Calculations on the reaction Al-N + H2 → Al-H + H-N of one molecule with one Al-N bond in amorphous AlN (mean over 3 typical bonds) with r2SCAN on r2SCAN+rVV10 geometries (remark: the same calculation in r2SCAN+rVV10 missed its lab check on reaction energies; a learned potential made the glass; the search is unsure in glasses with a metal; many such bonds gave no path; at some sites the attacked bond doesn't fully break; at some sites it includes a lasting rearrangement of the glass) yield a reaction energy (from the free gas and the empty glass, negative if favourable) of 1.12 eV. Calculations on the reaction Al(N(CH3)2)(CH3)* → Al(CH3)* + N(CH3)2* on Mo(321) with RPBE//rev-vdW-DF2 (remark: this method puts whole depositions too far uphill) yield a reaction energy (each species adsorbed separately) of -0.76 eV. With rev-vdW-DF2, we obtain for the surface reaction H2O* + Cl* → HCl* + OH* on the Al-terminated Al3Ti(110) surface (remark: not checked against measurements) a reaction energy (each species adsorbed separately) of 0.40 eV. Calculations on the etch step (*Si)SiCl3 → *SiCl + SiCl2(g) (SiCl2 leaving; once the site has reacted with 2 HCl) on Si(100)-(2×1), with one H on each dimer atom (1.18 nm² cell) with ωB97M-V//r2SCAN+rVV10 with a CCSD(T) cluster correction (remark: r2SCAN+rVV10 missed its lab check on desorption) yield a reaction energy (to the separated products) of 1.89 eV and a desorption energy of the gaseous product of 0.37 eV. Calculations on CoCl* + * → Co* + Cl* on Co(0001), with * a surface site with optB88-vdW//rev-vdW-DF2 (remark: this method puts whole depositions too far uphill) yield a reaction energy (each species adsorbed separately) of -0.09 eV. Calculations on the reaction Al(EtCp)* → Al* + (EtCp)* on Al/Co-terminated CoAl(110) with rev-vdW-DF2 (remark: this method puts whole depositions too far uphill) yield a reaction energy (each species adsorbed separately) of 0.39 eV. With HSE06-D3(BJ)//r2SCAN+rVV10 with a ωB97M-V cluster correction, we obtain for the etch step (*N)3Si(NH2) + HF(g) → (*N)3SiF + NH3(g) (HF replacing NH2) on amorphous Si3N4 surface terminated with 4.3 NH2 and 4.3 NH per nm² (four-coordinate Si site, Si-N = 1.72/1.75/1.77/1.77 Å in the initial state, 1.72 Å bond dissociates, 1.16 nm² periodic cell) (remark: not checked against measurements; its edge-sharing tetrahedra may be unusually reactive; one patch of a glass that a learned potential made; one site of one small amorphous model; the surface is metastable, as it has a lower form) a reaction energy (from the separated reactants to the separated products) of -1.00 eV, a reaction energy (from the separated reactants to the adsorbed products, before desorption) of -1.38 eV and a desorption energy of the gaseous product of 0.39 eV. Calculations on RuHCl3* + H* -> RuCl3* + H2* on Ru (0001) with r2SCAN+rVV10//rev-vdW-DF2 (remark: this method puts whole depositions too far uphill) yield a reaction energy (each species adsorbed separately) of 1.06 eV. With RPBE//rev-vdW-DF2, we obtain for BCl3(a) → BCl2(a) + Cl(a) on the Cu(111) facet (remark: not checked against measurements) a reaction energy (each species adsorbed separately) of -0.29 eV. Calculations on the reaction Mg (adatom) + Ga (top layer) → Mg (top layer) + Ga (adatom) (an adatom's exchange into the top layer) on bare GaN(11-20) (lateral cell area of 1.14 nm²) with HSE06-D3(BJ)//r2SCAN+rVV10 (remark: not checked against measurements) yield a reaction energy of -0.74 eV. Calculations on the reaction H(g) + F* → HF(g) (abstraction by a radical) at a surface Si atom at a step's edge on 4H-SiC(000-1) with single-bilayer steps and hydrogen passivation everywhere but the reaction site (H* on an Si next to the site, 2.62 nm² cell) with rev-vdW-DF2//r2SCAN+rVV10 (remark: not checked against measurements) yield a reaction energy (from the separated reactants to the separated products) of 0.50 eV. With r2SCAN+rVV10//rev-vdW-DF2, we obtain for the bond-breaking step that turns adsorbed CH3NH into adsorbed CH2NH plus hydrogen adatom on N/Ti-terminated TiN(100) (remark: not checked against measurements) a reaction energy (each species adsorbed separately) of 1.14 eV.